First-principles data

C11H14Ag2I3NS2 (P-1) | r2SCAN+rVV10 | distance to the convex hull: 116 meV atom⁻¹ | cohesive energy: 4.32 eV per atom | crystal density: 3.06 g/cm³ | heat of formation with spin-orbit effects included: -0.103 eV per atom
CsScSnI6 (P312) | r2SCAN+rVV10 | DOS effective mass md* of the conduction band: 20 mₑ | NC (300 K): 2.2e+21 cm^-3 | energy difference between the first and second conduction bands: 0.00 eV | effective mass of a hole (m*h): 7.3 mₑ | hole density-of-states effective mass: 14 mₑ | NV (300 K): 1.3e+21 cm^-3
GaTeBr (Cmc2_1) | r2SCAN+rVV10 shifted to the HSE06 gap | RI at 589 nm (along a): 2.83 | refractive index n along [010] at λ = 589 nm: 2.52 | index of refraction for c-polarized light (589 nm): 2.72
CrNbO4 (P2/c) | r2SCAN+U | distance between the nearest niobium and oxygen atoms: 1.91 Å | distance between the nearest chromium and oxygen atoms: 1.99 Å
Ba2InGe3 (Cm) | r²SCAN | 400–700 nm absorption cross section per volume of a sphere in water in the small-particle limit: 11 μm²/μm³ | 700–1350 nm absorption cross section per volume of a sphere in water in the small-particle limit: 6.3 μm²/μm³
BaOsCl6 (R-3m) | r2SCAN+rVV10 shifted to the HSE06 gap | long-wavelength refractive index: 2.11 | high-frequency dielectric constant: 4.45 | 589 nm refractive index: 2.33 | long-wavelength Δn: 0.042 | birefringence (λ = 589 nm): 0.020 | threshold energy for direct absorption of 1 per micrometer: 1.73 eV
La2AgGaSe5 (Cmc21) | r2SCAN+rVV10 shifted to the HSE06 gap | calculated onset–gap separation (E_onset − E_gap): 0.19 eV | threshold energy for direct absorption of 10 per micrometer: 2.60 eV | absorption coefficient at 589 nm from direct transitions: 3.9 per μm | ideal solar cell efficiency η (thickness L = 0.5 μm, direct absorption): 24.0 %
ScWMn4 (F-43m) | r²SCAN | Sc 3d partial density of states at the Fermi level per eV per Sc atom: 0.83 | W 5d partial density of states at the Fermi level per eV per W atom: 1.22 | Mn 3d partial density of states at the Fermi level per eV per Mn atom: 0.66
Y3Mg3Zn2Ga (P-62m) | r²SCAN | bare conduction-electron plasma energy Ep: 3.09 eV | lowest principal unscreened plasma frequency: 2.66 eV | lowest plasmon energy: 12.52 eV | negative of the ratio of the real to the imaginary part of the permittivity at 633 nm: 0.32 | fraction of incident sunlight absorbed by an opaque specimen: 39 % | visible transmittance T_vis at a film thickness of 10 nm: 25 %
Y2Pd4ZnAl3 (P-4m2) | r²SCAN | plasma frequency ωp: 5.17 eV | rms Fermi velocity ⟨v_F²⟩^(1/2): 5.46 ×10⁵ m/s | ρλ: 10.5 ×10⁻¹⁶ Ω m² | lowest free-carrier plasma energy: 4.11 eV | plasma frequency along the direction where it is highest: 5.62 eV | resistivity × MFP along the best axis: 8.52 ×10⁻¹⁶ Ω m²
Sr2CrZrO6 (I4/m) | r2SCAN+U | size of the Cr NMR quadrupolar coupling CQ: 30.7 MHz | highest-frequency Cr NQR line: 15.3 MHz | main component Vzz of the EFG tensor at Zr: -2.08 ×10²¹ V/m² | asymmetry parameter of the electric field gradient at Zr: 0.00 | size of the Zr NMR quadrupolar coupling CQ: 8.87 MHz | highest-frequency Zr NQR line: 2.66 MHz
MgPtBi (F-43m) | r²SCAN | E_f: -0.60 eV per atom